compound	symmetry	case	functional	average DOS within approximately ±0.4 eV of the Fermi level [states/eV per atom]	spin polarisation of the electronic states near the Fermi level [%]	total spin moment per cell [μB]	max. atomic spin moment m_s [μB]
Mn2Ni5Ge	Pbam, #55	neutral Ni on the Ge site (Ni_Ge), 32-atom cell	DFT (r2SCAN)	0.485	-21.85	41.69	3.693